a single P_Si defect 2.5 Å beneath the Si-terminated t-MoSi$_{2}$(112) surface was studied in rev-vdW-DF2, where its height h of P above the top atoms of the bare surface equals -2.47 Å, its distance of P from the ideal lattice position equals 0.04 Å, its r(P–nearest Mo) equals 2.55 Å, its r(P–nearest Si) equals 2.55 Å, its P Bader charge equals -0.68 e and its largest atomic displacement in the host lattice equals 0.17 Å. Within rev-vdW-DF2, a single P_Si defect 0.5 Å beneath the Si-terminated t-WSi$_{2}$(112) surface is found to have a height h of P above the top atoms of the bare surface of -0.57 Å, a distance of P from the ideal lattice position of 0.06 Å, a r(P–nearest Si) of 2.47 Å, a r(P–nearest W) of 2.54 Å, a P Bader charge of -0.74 e and a largest atomic displacement in the host lattice of 0.22 Å. Ni$_{2}$Si(100) (δ phase, Ni termination) with P on one top-plane Ni site (b < a < c setting) was studied in rev-vdW-DF2 (remark: metastable, as the impurity lies lower away from the site), where its height h of P above the top atoms of the bare surface equals 0.01 Å, its distance of P from the ideal lattice position equals 0.12 Å, its r(P–nearest Ni) equals 2.40 Å, its r(P–nearest Si) equals 2.49 Å, its P Bader charge equals -0.42 e and its largest atomic displacement in the host lattice equals 0.39 Å. Within rev-vdW-DF2, a single P dopant replacing a host atom 3.8 Å under the Ir(100) surface (remark: the real surface reconstructs, unlike this one) is found to have a height h of P above the top atoms of the bare surface of -4.09 Å, a distance of P from the ideal lattice position of 0.32 Å, a r(P–nearest Ir) of 2.50 Å, a P Bader charge of 0.16 e and a largest atomic displacement in the host lattice of 0.03 Å. P in place of one Al atom 1.1 Å below the Al-terminated Al3Ti(110) surface was studied in rev-vdW-DF2, where its height h of P above the top atoms of the bare surface equals -1.03 Å, its distance of P from the ideal lattice position equals 0.07 Å, its r(P–nearest Ti) equals 2.55 Å, its r(P–nearest Al) equals 2.77 Å, its P Bader charge equals -1.51 e and its largest atomic displacement in the host lattice equals 0.17 Å. Within rev-vdW-DF2, P-doped Pt(111) (one substitutional P in the topmost layer) (P shifts off the site during geometry optimization) is found to have a height h of P above the top atoms of the bare surface of 0.07 Å, a distance of P from the ideal lattice position of 0.82 Å, a r(P–nearest Pt) of 2.29 Å, a P Bader charge of 0.39 e and a largest atomic displacement in the host lattice of 0.32 Å. substitutional P at the Co site 0.2 Å below the Al/Co-terminated CoAl(110) surface (P shifts off the site during geometry optimization) was studied in rev-vdW-DF2, where its height h of P above the top atoms of the bare surface equals 1.38 Å, its distance of P from the ideal lattice position equals 2.13 Å, its r(P–nearest Co) equals 2.13 Å, its r(P–nearest Al) equals 2.46 Å, its P Bader charge equals -0.96 e and its largest atomic displacement in the host lattice equals 0.10 Å. Within rev-vdW-DF2, P substituting for one Si atom in the outermost atomic layer of Si-terminated CoSi$_{2}$(111) is found to have a height h of P above the top atoms of the bare surface of -0.01 Å, a distance of P from the ideal lattice position of 0.01 Å, a r(P–nearest Co) of 2.24 Å, a r(P–nearest Si) of 2.64 Å, a P Bader charge of -0.28 e and a largest atomic displacement in the host lattice of 0.05 Å. substitutional P at the Mo site 2.4 Å below the Si-terminated Mo$_{3}$Si(110) surface was studied in rev-vdW-DF2, where its height h of P above the top atoms of the bare surface equals -2.73 Å, its distance of P from the ideal lattice position equals 0.46 Å, its r(P–nearest Mo) equals 2.35 Å, its r(P–nearest Si) equals 2.39 Å, its P Bader charge equals -0.83 e and its largest atomic displacement in the host lattice equals 0.38 Å. Within rev-vdW-DF2, substitutional P on the Ti site 1.0 Å below the Si-terminated C49-TiSi$_{2}$(021) surface (axes a < c < b, P relaxes off the site) (remark: the real surface would probably be partly covered by its own adatoms; metastable, as the impurity lies lower away from the site) is found to have a height h of P above the top atoms of the bare surface of 0.77 Å, a distance of P from the ideal lattice position of 1.84 Å, a r(P–nearest Si) of 2.34 Å, a P Bader charge of -0.87 e and a largest atomic displacement in the host lattice of 0.43 Å. substitutional P at the Nb site 4.1 Å below the Si-terminated NbSi$_{2}$(10$\bar{1}$2) surface (P shifts off the site during geometry optimization) was studied in rev-vdW-DF2 (remark: metastable, as a structure with a displaced host atom lies lower), where its height h of P above the top atoms of the bare surface equals -3.84 Å, its distance of P from the ideal lattice position equals 0.89 Å, its r(P–nearest Si) equals 2.33 Å, its r(P–nearest Nb) equals 2.59 Å, its P Bader charge equals -0.91 e and its largest atomic displacement in the host lattice equals 0.38 Å.